Computed values

antipolar orthorhombic (Pbca) Hf0.5Zr0.5O2 with Tb on 12.5% of the cation sites and compensating vacancies on 3.12% of the O sites, stress-free, one quasi-random Hf14Zr14Tb4O62 cell
functional: r2SCAN+rVV10
mean Bader charge of Tb: 2.20 e
mean Bader charge of Hf: 2.72 e
mean Bader charge of Zr: 2.68 e
mean Bader charge of O: -1.36 e